Computed values

At the r²SCAN level, Ti2VWC4 [P2/m] shows a modulus of elasticity in shear of 224 GPa and an E-modulus of 541 GPa.
According to r2SCAN+rVV10, Cd2ZnBeS4 [I-4] has a modulus of elasticity in shear of 29 GPa and an E-modulus of 77 GPa.
According to r²SCAN, Mn3N [P6322, No. 182] has a modulus of elasticity in shear of 77 GPa and an E-modulus of 181 GPa.
According to r²SCAN, Gd6Si3B [Amm2] has a modulus of elasticity in shear of 41 GPa and an E-modulus of 102 GPa.
At the r²SCAN level, PtOs3YbSb12 [R-3, No. 148] shows a modulus of elasticity in shear of 65 GPa and an E-modulus of 161 GPa.
According to PBEsol, TaCaN2 [R-3m, No. 166] has a modulus of elasticity in shear of 158 GPa and an E-modulus of 380 GPa.
At the r2SCAN+U level, Ni7Sr9O21 [R-3c, No. 167] shows a modulus of elasticity in shear of 61 GPa and an E-modulus of 157 GPa.
According to r2SCAN+U, VCuO2 [C2/m, No. 12] has a modulus of elasticity in shear of 51 GPa and an E-modulus of 138 GPa.